DFT results

Task: estimate the r2SCAN+rVV10 result for Pt2 Sn1 Te6 (P-3m1) (remark: doubtful: it includes the strain energy of another functional's geometry).
Answer: formation energy -0.34 eV per atom

Q: What does RPBE give for N2 S1 Sn2 (P6_3/mmc)?
A: The volume is 16.2 Å³ per atom.